Simulation summary

Rb2LiHgBr5 [Cmc21]; r²SCAN+rVV10; energy above the hull (EAH) 16 meV per atom; cohesive energy per atom 2.73 eV atom⁻¹; theoretical density 4.50 g/cm^3; DFT+SOC formation energy -1.452 eV atom⁻¹
CrPt2Sn4 [R-3m]; DFT-r2SCAN; saturation magnetization 0.28 T; spin polarisation P(EF) 5 %
In2NpCl6 [P42/mnm]; r²SCAN+U; maximum spin moment within an atomic sphere 2.90 μB; energy change from the most favourable altermagnetic order to the most favourable competing order -0.4 meV per magnetic atom
CoRhGa2 [Fm-3m]; DFT-r2SCAN; number of electrons in occupied 4p states per Ga atom 2.2; occupied Ga 4p band centre relative to EF -4.56 eV